Computed values

Formula & Space group & Case & Theory & Remark & Result \\
\hline
a single Ag adatom on bare NiSi(010), in the setting Pnma, whose b is the shortest axis & - & - & transition-state theory on rev-vdW-DF2 with r2SCAN+rVV10's prefactor & the same calculation in r2SCAN+rVV10 missed its lab check on barriers; the thin slab distorts; the surface is metastable, as it has a lower form & surface-diffusion hop rate per path, second-lowest-barrier direction, 25 °C 9.6 s⁻¹; surface-diffusion hop rate per path, second-lowest-barrier direction, 100 °C 1900 s⁻¹; surface-diffusion hop rate per path, second-lowest-barrier direction, 250 °C 760000 s⁻¹; surface-diffusion hop rate per path, second-lowest-barrier direction, 400 °C 2.1e+07 s⁻¹ \\
amorphous 4:1:1 indium-gallium-zinc oxide & - & O atom (bonded to 3 In and 1 Zn; 3.28 Å from the defect) at interstitial H (charge +1; as a hydroxyl; nearest metals In at 2.6 Å, Zn at 2.6 Å, In at 2.7 Å, In at 2.8 Å and Ga at 3.2 Å) & HSE06 on r2SCAN geometries & such values missed their lab check; a learned potential made the glass & ¹⁷O QCC (C_Q) 2.03 MHz \\
rutile TiO$_2$ with 1 Ti replaced by Ca and 1 oxygen vacancy in a supercell of 12 formula units & - & most stable of the arrangements considered, mechanically free, symmetry Pm & r2SCAN+rVV10 & not checked against measurements; the rutile cell is partly reconstructed; the rutile cell can't hold a distortion that may lower it & average length of the bonds to titanium 1.937 Å; shortest Ti–X bond (X = any bonded atom) 1.727 Å; effective coordination number (ECN) of titanium 5.5; maximum deviation of titanium from its ideal crystallographic position 0.47 Å; average length of the bonds to calcium 2.227 Å; shortest Ca–X bond (X = any bonded atom) 2.133 Å \\
CdS & P6$_3$mc & 1/3[$\bar{1}$2$\bar{1}$0](10$\bar{1}$0) slip, glide-plane interlayer distance 2.32 Å, compressed 3% perpendicular to the slip plane, enthalpy at that constant normal stress & HSE06 on r2SCAN geometries & not checked against measurements & unstable SFE with out-of-plane relaxation only 621 mJ/m² \\
dissociative ionization of gaseous WF$_5$Cl into WF$_4$Cl + F⁺ + 2 e⁻ by electron impact & - & - & r2SCAN-D4//ωB97X-D3(BJ) & not checked against measurements & thermodynamic energy threshold E$_{thr}$ at 0 K 22.57 eV \\
amorphous HfO2 with 6.7 OH per nm², after replacing 6.7 OH per nm² by Cl & - & reaction OH(surface) + HCl(g) → Cl(surface) + H2O(g), 1.20 nm² cell & r2SCAN+rVV10 & not checked against measurements; a rebuilt layer, which a real surface needn't reach; one patch of a glass that a learned potential made & integral reaction energy at this coverage, averaged from zero coverage -0.08 eV; mean energy of reaction for raising the coverage from 5.0 per nm² to this value 0.42 eV \\
reaction 3/2 NiSi2(s) + NiCl2(g) → 5/2 NiSi(s) + 1/2 SiCl4(g) & - & - & r2SCAN+rVV10//rev-vdW-DF2 & this method missed its lab check, putting depositions too far uphill & reaction energy from total electronic energies -3.46 eV; Gibbs free energy change at 200 °C for gaseous reactants and products each at 1 bar -2.91 eV; Gibbs free energy change at 300 °C for gaseous reactants and products each at 1 bar -2.80 eV; Gibbs free energy change at 400 °C for gaseous reactants and products each at 1 bar -2.69 eV \\
Si & Fd$\bar{3}$m & under uniaxial tension along [111], all other stress components relaxed & r2SCAN meta-GGA & - & bond length d of the most stretched Si–Si pair at a tensile strain of 12.5% 2.601 Å; bond length d of the most stretched Si–Si pair at a tensile strain of 15% 2.669 Å; bond length d of the most stretched Si–Si pair at a tensile strain of 17.5% 2.744 Å; bond length d of the most stretched Si–Si pair at a tensile strain of 20% 2.823 Å; bond length d of the most stretched Si–Si pair at a tensile strain of 22.5% 2.914 Å \\
a-InGaZnO$_4$ (cooling rate 270 K/ps) & - & Zn atom (neighbours O at 1.96, 2.00 and 2.06 Å; H at 1.59 Å; nearest metal In at 3.05 Å; 1.59 Å from the defect) at an O vacancy holding two H (charge 0; as two H on metals; the missing O was bonded to 2 In and 2 Zn; nearest metals Zn at 1.8 Å, Zn at 2.0 Å, In at 2.2 Å, Ga at 3.4 Å and Ga at 3.5 Å) & LAK on r2SCAN geometries & such values missed their lab check; a learned potential made the glass; includes a lasting rearrangement of the glass & ⁶⁷Zn quadrupole coupling constant (C_Q) -23.5 MHz; electric field gradient asymmetry parameter 0.82 \\
amorphous 3:1:1 indium-gallium-zinc oxide & - & In atom (with a share of the trapped electrons; neighbours O at 2.18, 2.19, 2.25, 2.26 and 2.63 Å; nearest metal In at 2.81 Å; 2.8 Å from the defect) at interstitial H (charge -1; as a hydroxyl; nearest metals In at 2.5 Å, Zn at 2.7 Å, In at 2.7 Å, In at 2.8 Å and In at 3.1 Å) & HSE06 on r2SCAN geometries & such values missed their lab check, which had only other elements; a learned potential made the glass; it may ionize in a larger cell; metals trap two of the electrons, and in HSE06 such forms are almost never as stable as charge +1; includes a lasting rearrangement of the glass; the sign means little, as η is near 1 & quadrupole coupling constant C_Q of ¹¹⁵In 140 MHz; electric field gradient asymmetry parameter 0.91 \\
zinc-blende Si$_{0.5}$Ge$_{0.5}$ & - & interstitial Li atom, ordered alloy, at the energy minimum of the migration path & DFT (PBEsol) & a rival form or path lies close; not checked against measurements & relaxation volume (charge state +1, electron reservoir at the VBM) 7.5 Å³; trace of the relaxation volume tensor for q = +1, E$_F$ at the CBM 4.4 Å³ \\
the aqueous oxidation of the Si-Si bond of SiH(SiH3)2-SiH3 (a cluster model of silicon) by HOCl & - & 3 further explicit waters, etchant at 1 mol/L, one-step oxidation & ωB97M-V/SMD//B3LYP-D4 & this method missed its lab check & ΔE‡_elec(gas) contribution to ΔG‡ (25 °C) 105.5 kJ/mol; ΔΔG‡_solv (continuum model, 25 °C) -55.8 kJ/mol; ZPE contribution to ΔG‡ at 25 °C 3.9 kJ/mol; ΔH$_{therm}$ contribution to ΔG‡(25 °C) -1.8 kJ/mol; entropic contribution (−TΔS‡) to the Gibbs free energy of activation at 25 °C 55.5 kJ/mol \\
Mo & Im$\bar{3}$m & isolated [110] wire in vacuum, 1.27 nm in diameter,, 36 atoms per unit cell & RPBE on rescaled r2SCAN geometries & this method missed its lab check on elements' work functions & Φ 3.73 eV \\
cubic diamond (C) & - & $\mathrm{Br_{i}}$ diffusion, path: the lowest for long-range travel, charge +1 & DFT (PBEsol) & - & diffusion barrier 5.49 eV \\
LiPtIn$_2$ & Fm$\bar{3}$m & geometry optimized at the r²SCAN level & HSE06 + Boltzmann transport with a constant mean free path & not checked against measurements & three-axis-averaged transverse orbital Δρ/ρ(0) at Bℓ = 100 T nm (ℓ the mean free path) 0.94 %; three-axis-averaged transverse orbital Δρ/ρ(0) at Bℓ = 1000 T nm (ℓ the mean free path) 24 %; orbital LMR at B × MFP = 100 T nm (mean of three axes) 0.71 %; orbital LMR at B × MFP = 1000 T nm (mean of three axes) 19 % \\
decomposition of *HCOOH to *HCO and *OH on CO-modified Rh(111) (CO coverage 9.9 nm⁻²) & - & surface cell area 1.01 nm² & RPBE//rev-vdW-DF2 & the barrier may be too high, as the path starts above the reactants' lowest state; the reactant is unbound in this method, so this means little & activation energy (E$_a$) relative to the adsorbed reactant state 1.96 eV \\